Simulation summary

Task: estimate the LAK on r2SCAN geometries result for a Ga atom (neighbours O at 1.86, 1.90 and 1.91 Å; H at 1.67 and 2.05 Å; nearest metal Zn at 3.17 Å; 1.67 Å from the defect) at an O vacancy holding two H (charge 0; as two H on metals; the missing O was bonded to 1 In, 1 Ga and 2 Zn; nearest metals Ga at 1.8 Å, Zn at 2.0 Å, In at 2.2 Å, Zn at 2.3 Å and In at 3.6 Å) in a-InGaZnO4 cooled at a rate of 270 × 10¹² K/s (remark: such values missed their lab check; a learned potential made the glass).
Answer: quadrupole coupling C_Q of ⁷¹Ga 22.7 MHz and field-gradient asymmetry η 0.22